Calculated properties

Calcium on the carbon site (Ca(C)) in 4H-SiC (Ca_C(h) in 4H, charge state +3, 1 unpaired e⁻, off-center relaxation, phonon scattering by free carriers omitted, N = 1×10^20 cm^-3, T = 300 K, RTA) was studied in PBEsol (partly with r2SCAN force constants) + T-matrix and Boltzmann transport (remark: the same calculation in r2SCAN missed its lab check on dopants that give free carriers; the defect's scattering is probably a little low; leaves out scattering by the defect's spin or reorientation; may not be converged in the phonon mesh; rough, as its electronic state depends on the k-points), where its upper cutoff frequency for 50% of the cumulative phonon thermal conductivity equals 2.0 THz and its MFP below which phonons contribute 50% of the lattice thermal conductivity equals 1100 nm.
Silicon in an interstitial position (Si(i)) in ZnInGaO4 (R3m) (ordered host, 1×10²⁰ defects per cm³ in charge state +4, at 300 K, within the RTA, excluding free-carrier scattering) was studied in r2SCAN + T-matrix and Boltzmann transport (remark: this method missed its lab check on dopants that give free carriers; the defect's scattering is probably a little low; the real, disordered material conducts heat much less well; rough, as an atom is too loosely held to be harmonic; its structure depends on the supercell's size), where its upper cutoff frequency for 50% of the cumulative phonon thermal conductivity equals 2.1 THz and its MFP below which phonons contribute 50% of the lattice thermal conductivity equals 34 nm.
Within PBEsol (partly with r2SCAN force constants) + T-matrix and Boltzmann transport, nickel on the gallium site (Ni(Ga)) in zinc-blende GaAs (F-43m) (neutral defect with 3 unpaired electrons, concentration 1 × 10²⁰ cm⁻³, T = 300 K, RTA) (remark: the same calculation in r2SCAN missed its lab check; leaves out scattering by the defect's spin or reorientation; from a small supercell, whose images affect the defect strongly; sensitive to a small gap between the defect's levels) is found to have an upper cutoff frequency for 50% of the cumulative phonon thermal conductivity of 1.5 THz and a MFP below which phonons contribute 50% of the lattice thermal conductivity of 210 nm.
Arsenic on the zinc site (As(Zn)) in zinc-blende ZnTe (+1 charge state, 1 × 10²⁰ defects per cm³, at 300 K within the relaxation time approximation, excluding scattering by free carriers) was studied in r2SCAN + T-matrix and Boltzmann transport (remark: this method missed its lab check on dopants that give free carriers; the defect's scattering is probably a little low), where its upper cutoff frequency for 50% of the cumulative phonon thermal conductivity equals 1.2 THz and its MFP below which phonons contribute 50% of the lattice thermal conductivity equals 85 nm.